Relaxed structures from a DFT study of In on Cd's site at the Te core of the 30° Shockley partial in CdTe (F-43m)

They can include metastable forms and reference structures, such as a clean host or a free molecule. Learned potentials proposed many of the starting structures, and made any amorphous part.

The defect in the dipole's cell (Cd287InTe288, charge +2, net moment 1 μB), relaxed in r2SCAN:
576
Lattice="24.8616 -22.7179 1.0841 23.4425 22.7179 -1.3517 0 0 18.5481" pbc="T T T"
Cd 33.176 11.852 -0.664
Cd 17.087 11.766 -0.552
Te 19.813 7.061 -0.491
Te 27.885 7.084 -0.454
Cd 30.543 8.052 -0.528
Te 22.476 10.847 -0.487
Te 30.516 10.879 -0.549
Cd 25.153 11.798 -0.487
Te 17.123 14.625 -0.548
Te 25.169 14.638 -0.46
Cd 19.815 15.56 -0.468
Cd 27.843 15.601 -0.504
Cd 27.96 4.254 -0.36
Cd 22.493 8.005 -0.448
Te 19.884 18.411 -0.384
Te 27.889 18.438 -0.414
Cd 22.578 19.377 -0.361
Cd 25.525 0.467 -0.152
Te 30.86 -0.51 -0.14
Cd 17.483 0.417 -0.089
Cd 33.474 0.512 -0.14
Cd 31.097 -3.349 0.101
Te 36.621 -4.205 0.201
Te 17.769 -8.039 0.342
Cd 36.599 -7.087 0.321
Cd 15.05 -3.326 0.332
Cd 12.412 -7.126 0.603
Cd 39.332 -3.38 0.609
Te 9.732 -8.045 0.735
Te 12.404 -4.313 0.658
Cd 7.117 -3.303 0.85
Te 39.597 -0.503 0.917
Te 47.614 -0.497 0.881
Cd 44.961 0.468 0.929
Te 7.225 -0.463 0.993
Cd 4.584 0.507 1.096
Te 4.87 3.335 1.329
Cd 7.57 4.283 1.333
Cd 39.956 4.373 1.327
Te 7.649 7.121 1.443
Te 39.931 7.176 1.41
Cd 37.231 0.755 1.567
Te 13.154 3.177 1.627
Te 37.253 3.51 1.64
Cd 10.36 7.995 1.55
Cd 34.536 8.12 1.63
Te 34.531 10.933 1.646
Cd 13.068 11.799 1.638
Te 15.762 7.039 1.732
Cd 15.851 4.194 1.784
Te 31.898 7.111 1.788
Cd 18.449 7.988 1.818
Te 18.443 10.838 1.773
Te 26.504 10.865 1.83
Cd 21.128 11.781 1.829
Cd 29.173 11.826 1.774
Te 21.157 14.629 1.849
Te 29.18 14.659 1.807
Te 21.272 3.304 1.931
Cd 31.934 4.289 1.87
Te 23.86 7.081 1.876
Cd 26.532 8.03 1.862
Cd 23.84 15.584 1.863
Te 23.907 18.427 1.95
Cd 26.587 19.403 1.916
In 13.586 0.346 2.01
Te 29.306 3.289 1.967
Cd 23.944 4.246 1.966
Te 18.896 -0.499 2.199
Te 26.859 -0.491 2.186
Te 34.862 -0.502 2.191
Cd 21.541 0.482 2.155
Cd 29.513 0.464 2.169
Cd 24.405 -18.444 2.449
Te 24.378 -4.257 2.374
Te 32.491 -4.266 2.435
Cd 19.041 -3.327 2.436
Cd 27.051 -3.325 2.367
Te 21.722 -19.419 2.519
Te 24.474 -15.608 2.532
Cd 27.159 -14.657 2.507
Te 27.178 -11.815 2.524
Cd 29.862 -10.882 2.541
Te 21.783 -8.029 2.539
Te 29.85 -8.035 2.491
Cd 24.458 -7.094 2.48
Cd 32.538 -7.127 2.547
Cd 35.182 -3.369 2.482
Cd 19.176 -14.617 2.626
Te 35.247 -11.864 2.62
Cd 21.825 -10.861 2.568
Te 16.395 -4.302 2.614
Te 19.145 -11.796 2.67
Te 37.946 -8.05 2.654
Cd 16.429 -7.129 2.675
Cd 13.773 -10.877 2.846
Te 13.76 -8.058 2.904
Cd 40.644 -7.151 2.852
Te 40.701 -4.286 2.927
Cd 11.125 -3.367 2.994
Cd 43.416 -3.364 3.02
Cd 8.406 -7.094 3.061
Te 8.438 -4.261 3.151
Te 43.603 -0.515 3.233
Cd 40.989 0.514 3.242
Te 11.189 -0.502 3.27
Cd 8.539 0.589 3.252
Te 3.323 -0.475 3.44
Cd 0.659 0.478 3.476
Te 41.19 3.318 3.63
Te 8.958 3.364 3.655
Cd 38.591 8.109 3.741
Cd 11.706 4.208 3.883
Te 11.71 7.053 3.886
Te 35.903 7.209 3.938
Cd 35.857 4.412 3.972
Cd 14.405 7.98 4.044
Te 14.41 10.841 3.971
Cd 33.177 11.858 3.973
Te 17.239 3.309 4.148
Cd 30.54 8.054 4.109
Te 30.518 10.883 4.087
Cd 17.097 11.775 4.089
Te 17.127 14.632 4.089
Cd 27.857 15.613 4.134
Te 33.284 3.318 4.195
Cd 19.922 4.253 4.24
Te 19.823 7.087 4.152
Te 27.883 7.084 4.182
Cd 22.507 8.02 4.191
Te 22.483 10.86 4.151
Cd 25.162 11.809 4.151
Te 25.181 14.649 4.177
Cd 19.82 15.562 4.169
Te 27.92 18.453 4.222
Te 25.296 3.295 4.3
Cd 27.954 4.252 4.278
Te 19.886 18.412 4.252
Cd 22.58 19.374 4.274
Te 14.942 -0.477 4.452
Te 22.846 -0.481 4.504
Te 30.866 -0.509 4.503
Cd 17.603 0.518 4.49
Cd 25.507 0.467 4.495
Cd 33.48 0.513 4.5
Cd 28.414 -18.442 4.743
Te 28.418 -4.263 4.696
Cd 23.032 -3.313 4.69
Cd 31.099 -3.348 4.739
Te 25.725 -19.405 4.761
Cd 20.433 -18.434 4.845
Te 28.494 -15.602 4.823
Cd 25.834 -10.875 4.841
Te 25.807 -8.035 4.802
Cd 28.486 -7.107 4.803
Te 20.369 -4.263 4.765
Te 36.62 -4.208 4.836
Te 20.472 -15.605 4.936
Cd 23.153 -14.65 4.855
Cd 31.186 -14.666 4.858
Te 23.154 -11.815 4.884
Te 31.215 -11.819 4.863
Cd 33.914 -10.915 4.941
Te 33.916 -8.049 4.874
Cd 20.439 -7.096 4.862
Cd 15.028 -3.323 4.893
Cd 17.804 -10.863 5
Te 17.769 -8.038 4.998
Cd 36.597 -7.091 4.955
Te 15.125 -11.794 5.155
Cd 12.421 -7.129 5.235
Cd 39.33 -3.382 5.245
Te 12.408 -4.302 5.317
Te 9.737 -8.036 5.372
Cd 7.152 -3.291 5.49
Te 47.604 -0.499 5.506
Te 39.596 -0.505 5.553
Cd 44.953 0.471 5.56
Te 7.406 -0.451 5.661
Cd 12.519 0.4 5.707
Cd 4.716 0.485 5.749
Te 4.911 3.322 5.966
Cd 7.614 4.258 6.001
Cd 39.955 4.374 5.965
Te 39.93 7.177 6.048
Te 7.672 7.101 6.092
Cd 37.233 0.756 6.206
Te 13.041 3.2 6.184
Cd 10.387 7.968 6.235
Te 37.253 3.511 6.277
Cd 34.535 8.121 6.265
Te 34.532 10.934 6.281
Cd 13.065 11.804 6.278
Cd 15.757 4.13 6.419
Te 15.742 7 6.372
Te 31.896 7.11 6.424
Te 18.438 10.824 6.412
Cd 29.171 11.824 6.411
Te 29.18 14.658 6.446
Cd 31.931 4.289 6.506
Te 23.857 7.075 6.514
Cd 18.423 7.969 6.461
Cd 26.528 8.026 6.5
Te 26.502 10.862 6.467
Cd 21.122 11.773 6.469
Te 21.156 14.622 6.487
Cd 23.839 15.579 6.5
Cd 26.59 19.396 6.55
Te 21.262 3.296 6.582
Te 29.303 3.288 6.603
Cd 23.937 4.239 6.61
Te 23.908 18.423 6.583
Te 18.818 -0.493 6.846
Te 26.855 -0.494 6.824
Te 34.865 -0.503 6.83
Cd 21.484 0.469 6.806
Cd 29.509 0.463 6.808
Te 24.38 -4.259 7.015
Cd 27.053 -3.327 7.007
Cd 24.406 -18.445 7.084
Cd 27.156 -14.655 7.14
Te 29.852 -8.035 7.126
Cd 24.459 -7.096 7.119
Te 32.494 -4.266 7.072
Cd 35.185 -3.371 7.119
Cd 18.995 -3.331 7.067
Te 21.723 -19.418 7.155
Te 24.473 -15.609 7.167
Te 27.178 -11.815 7.16
Cd 21.826 -10.861 7.208
Cd 29.862 -10.882 7.175
Te 21.784 -8.03 7.182
Cd 32.539 -7.126 7.179
Te 16.332 -4.249 7.247
Cd 19.176 -14.62 7.264
Te 35.253 -11.882 7.268
Te 19.147 -11.799 7.31
Te 37.945 -8.046 7.29
Cd 16.411 -7.075 7.305
Cd 13.772 -10.866 7.483
Te 13.753 -8.046 7.548
Cd 40.644 -7.149 7.488
Te 40.7 -4.284 7.563
Cd 8.408 -7.097 7.704
Cd 43.415 -3.363 7.655
Cd 11.119 -3.334 7.668
Te 8.442 -4.265 7.8
Te 43.602 -0.514 7.867
Cd 40.988 0.514 7.878
Te 11.4 -0.554 8.049
Te 3.318 -0.479 8.027
Cd 8.708 0.494 8.037
Cd 0.655 0.481 8.086
Te 8.977 3.308 8.325
Te 41.19 3.318 8.266
Cd 38.588 8.112 8.377
Cd 11.739 4.08 8.553
Cd 35.855 4.413 8.608
Te 11.724 6.968 8.554
Te 35.901 7.21 8.574
Te 14.406 10.835 8.606
Cd 33.168 11.837 8.611
Cd 14.391 7.973 8.677
Cd 30.535 8.044 8.746
Te 30.508 10.871 8.725
Cd 17.092 11.773 8.723
Te 17.125 14.631 8.725
Te 17.161 3.27 8.785
Te 33.283 3.317 8.831
Te 19.805 7.053 8.785
Te 27.877 7.077 8.82
Cd 22.487 7.998 8.826
Te 22.475 10.841 8.788
Cd 25.152 11.795 8.788
Te 25.171 14.636 8.814
Cd 19.818 15.563 8.804
Cd 27.846 15.599 8.773
Te 25.293 3.29 8.938
Cd 19.855 4.209 8.876
Cd 27.951 4.246 8.915
Te 19.886 18.413 8.886
Te 27.899 18.438 8.861
Cd 22.579 19.377 8.905
Te 14.679 -0.583 9.065
Te 22.83 -0.487 9.131
Te 30.866 -0.513 9.139
Cd 17.367 0.452 9.099
Cd 25.494 0.462 9.127
Cd 33.478 0.512 9.137
Te 28.421 -4.267 9.335
Cd 23.016 -3.319 9.322
Te 25.732 -19.405 9.392
Cd 28.423 -18.446 9.367
Te 25.809 -8.036 9.44
Cd 28.49 -7.11 9.441
Te 20.348 -4.256 9.391
Cd 31.102 -3.352 9.378
Cd 20.433 -18.435 9.482
Te 28.494 -15.605 9.452
Cd 23.154 -14.652 9.492
Cd 31.182 -14.662 9.484
Te 23.157 -11.817 9.522
Te 31.216 -11.815 9.495
Cd 25.836 -10.876 9.48
Te 33.916 -8.038 9.509
Cd 20.428 -7.089 9.498
Te 36.621 -4.206 9.475
Te 20.473 -15.606 9.574
Cd 17.798 -10.853 9.629
Cd 33.911 -10.9 9.569
Te 17.757 -8.028 9.617
Cd 36.6 -7.089 9.595
Cd 14.977 -3.332 9.607
Te 15.121 -11.79 9.791
Cd 12.398 -7.151 9.889
Cd 39.331 -3.381 9.882
Te 9.718 -8.061 10.014
Te 12.359 -4.339 9.998
Cd 7.132 -3.315 10.142
Te 47.61 -0.496 10.127
Te 39.596 -0.504 10.189
Cd 44.958 0.47 10.192
Te 7.284 -0.473 10.28
Cd 4.627 0.503 10.357
Te 4.892 3.329 10.603
Cd 7.598 4.264 10.634
Cd 39.954 4.374 10.6
Te 7.663 7.108 10.716
Te 39.929 7.177 10.682
Cd 37.232 0.756 10.841
Cd 10.372 7.995 10.835
Te 13.126 3.192 10.924
Te 37.252 3.511 10.913
Cd 34.534 8.115 10.905
Te 34.528 10.928 10.921
Cd 13.07 11.801 10.916
Te 15.766 7.059 11.012
Te 18.445 10.843 11.048
Cd 15.775 4.211 11.086
Cd 31.931 4.285 11.143
Te 31.895 7.106 11.061
Cd 18.452 7.994 11.098
Cd 26.52 8.018 11.136
Te 26.495 10.853 11.106
Cd 21.129 11.782 11.103
Cd 29.164 11.814 11.05
Te 21.155 14.629 11.122
Te 29.169 14.647 11.086
Cd 23.838 15.583 11.135
Te 21.244 3.292 11.209
Te 29.302 3.285 11.239
Cd 23.921 4.23 11.242
Te 23.848 7.067 11.15
Te 23.898 18.425 11.219
Cd 26.578 19.401 11.187
Te 18.755 -0.486 11.433
Cd 21.431 0.461 11.41
Cd 29.505 0.46 11.441
Te 26.851 -0.496 11.453
Te 34.865 -0.504 11.466
Cd 13.615 0.373 11.453
Te 24.373 -4.258 11.646
Cd 27.047 -3.329 11.639
Cd 24.409 -18.446 11.716
Te 32.495 -4.27 11.711
Cd 18.99 -3.311 11.7
Te 21.725 -19.419 11.789
Te 24.477 -15.61 11.802
Cd 27.162 -14.66 11.774
Te 27.181 -11.818 11.796
Cd 21.822 -10.86 11.841
Cd 29.866 -10.886 11.813
Te 21.78 -8.029 11.811
Te 29.854 -8.038 11.765
Cd 24.455 -7.094 11.753
Cd 32.542 -7.131 11.822
Cd 35.185 -3.371 11.758
Cd 19.174 -14.615 11.898
Te 35.249 -11.863 11.896
Te 19.142 -11.794 11.94
Te 37.947 -8.047 11.928
Cd 16.41 -7.112 11.947
Te 16.347 -4.287 11.888
Cd 13.768 -10.876 12.126
Cd 40.645 -7.149 12.125
Te 13.748 -8.059 12.193
Te 40.701 -4.284 12.2
Cd 8.396 -7.109 12.345
Cd 43.416 -3.363 12.291
Cd 11.087 -3.302 12.346
Te 8.422 -4.284 12.445
Te 43.604 -0.514 12.499
Cd 40.99 0.513 12.513
Te 11.159 -0.493 12.614
Cd 8.556 0.555 12.61
Te 3.295 -0.475 12.668
Cd 0.637 0.48 12.724
Te 41.189 3.317 12.901
Te 8.951 3.353 12.958
Cd 38.59 8.105 13.016
Cd 11.707 4.21 13.161
Cd 35.856 4.41 13.246
Te 11.704 7.061 13.178
Te 35.902 7.206 13.213
Te 14.409 10.843 13.249
Cd 33.174 11.849 13.249
Cd 14.399 7.979 13.325
Te 17.215 3.294 13.419
Te 19.818 7.078 13.429
Cd 30.536 8.047 13.382
Te 22.476 10.851 13.426
Te 30.514 10.874 13.362
Cd 17.095 11.775 13.364
Cd 25.154 11.8 13.426
Te 17.125 14.632 13.363
Cd 19.818 15.562 13.442
Cd 27.84 15.602 13.411
Te 33.283 3.316 13.468
Cd 19.891 4.242 13.522
Cd 27.949 4.246 13.549
Te 27.879 7.077 13.455
Cd 22.5 8.011 13.467
Te 25.166 14.639 13.452
Te 19.882 18.412 13.525
Te 27.883 18.438 13.497
Cd 22.575 19.376 13.545
Te 25.29 3.29 13.569
Te 22.812 -0.482 13.738
Cd 25.479 0.46 13.749
Te 30.865 -0.512 13.772
Cd 17.536 0.492 13.813
Cd 33.479 0.511 13.773
Te 14.904 -0.491 13.885
Te 25.722 -19.405 14.03
Cd 28.411 -18.441 14.009
Te 20.348 -4.254 14.017
Te 28.417 -4.265 13.967
Cd 31.098 -3.35 14.011
Cd 23.013 -3.311 13.954
Cd 20.432 -18.434 14.115
Te 28.497 -15.601 14.091
Cd 23.153 -14.651 14.125
Cd 31.191 -14.669 14.125
Te 31.218 -11.82 14.135
Cd 25.835 -10.876 14.112
Te 25.807 -8.036 14.072
Cd 20.429 -7.087 14.128
Cd 28.487 -7.109 14.074
Te 36.622 -4.208 14.113
Te 20.472 -15.605 14.206
Te 23.155 -11.816 14.154
Cd 33.917 -10.918 14.218
Te 33.918 -8.05 14.15
Cd 36.599 -7.092 14.232
Cd 15.006 -3.295 14.2
Cd 17.802 -10.861 14.269
Te 17.763 -8.037 14.261
Te 15.125 -11.799 14.429
Cd 12.405 -7.114 14.524
Cd 39.333 -3.381 14.52
Te 12.39 -4.299 14.632
Te 9.73 -8.049 14.652
Cd 7.112 -3.304 14.768
Te 39.602 -0.504 14.829
Te 47.6 -0.497 14.769
Cd 44.949 0.47 14.83
Te 7.238 -0.468 14.904
Cd 4.599 0.505 15.01
Cd 12.421 0.312 15.109
Te 4.879 3.333 15.243
Cd 39.956 4.371 15.238
Cd 7.589 4.264 15.278
Te 39.932 7.174 15.321
Te 7.661 7.108 15.368
Cd 37.236 0.753 15.48
Te 13.034 3.157 15.457
Cd 10.379 7.965 15.522
Cd 34.535 8.118 15.54
Te 37.254 3.509 15.551
Te 15.739 6.98 15.647
Te 34.532 10.931 15.557
Cd 13.064 11.803 15.555
Cd 15.74 4.1 15.7
Te 31.896 7.109 15.698
Cd 18.414 7.962 15.736
Te 18.433 10.818 15.686
Te 26.5 10.859 15.742
Cd 21.116 11.769 15.742
Cd 29.169 11.819 15.685
Te 29.171 14.65 15.72
Te 21.273 3.298 15.848
Cd 31.931 4.287 15.779
Te 23.86 7.077 15.789
Cd 26.531 8.025 15.774
Te 21.148 14.618 15.761
Cd 23.83 15.577 15.774
Cd 26.569 19.395 15.826
Te 29.303 3.287 15.875
Cd 23.942 4.242 15.882
Te 23.89 18.42 15.859
Te 18.862 -0.485 16.131
Te 26.849 -0.493 16.076
Te 34.865 -0.503 16.103
Cd 21.513 0.471 16.073
Cd 29.504 0.461 16.072
Te 24.373 -4.257 16.276
Te 32.493 -4.265 16.345
Cd 19.002 -3.317 16.335
Cd 27.047 -3.326 16.274
Te 21.718 -19.418 16.426
Cd 24.401 -18.443 16.353
Te 24.473 -15.608 16.438
Cd 27.156 -14.655 16.408
Te 27.177 -11.814 16.431
Cd 29.861 -10.881 16.445
Te 21.781 -8.028 16.444
Te 29.851 -8.034 16.399
Cd 24.456 -7.094 16.387
Cd 35.184 -3.37 16.393
Cd 19.178 -14.621 16.536
Cd 21.826 -10.86 16.477
Cd 32.538 -7.124 16.452
Te 16.354 -4.27 16.515
Te 35.251 -11.883 16.55
Te 19.148 -11.8 16.578
Te 37.946 -8.047 16.567
Cd 16.416 -7.092 16.581
Cd 13.772 -10.872 16.757
Te 13.757 -8.055 16.819
Cd 40.644 -7.149 16.764
Te 40.702 -4.284 16.839
Cd 43.417 -3.362 16.931
Cd 11.06 -3.231 16.931
Cd 8.396 -7.099 16.977
Te 8.417 -4.276 17.069
Te 43.61 -0.514 17.145
Cd 8.624 0.427 17.211
Cd 40.995 0.512 17.155
Te 3.271 -0.48 17.317
Cd 0.618 0.482 17.368
Te 11.218 -0.499 17.455
Te 41.191 3.317 17.541
Te 8.91 3.274 17.597
Cd 11.656 4.044 17.745
Cd 38.59 8.107 17.651
Te 11.716 6.937 17.837
Te 35.902 7.208 17.849
Cd 35.856 4.411 17.882
Cd 14.383 7.955 17.94
Te 14.402 10.82 17.881
Te 17.207 3.242 18.045
Te 33.282 3.318 18.105
Cd 19.876 4.219 18.142
Te 25.305 3.295 18.21
Te 14.863 -0.576 18.288
Te 22.868 -0.484 18.396
Cd 28.399 -18.436 18.642
Te 28.415 -4.263 18.604
Cd 23.028 -3.316 18.594
Te 25.711 -19.404 18.668
Te 28.484 -15.597 18.728
Te 25.806 -8.034 18.71
Cd 28.486 -7.108 18.713
Te 20.363 -4.26 18.655
Cd 20.434 -18.435 18.756
Te 20.474 -15.605 18.847
Cd 23.156 -14.651 18.765
Cd 31.171 -14.653 18.755
Te 23.156 -11.815 18.793
Te 31.211 -11.807 18.77
Cd 25.836 -10.874 18.752
Cd 33.906 -10.894 18.844
Te 33.914 -8.034 18.784
Cd 20.437 -7.091 18.768
Cd 17.803 -10.864 18.903
Te 15.125 -11.796 19.063
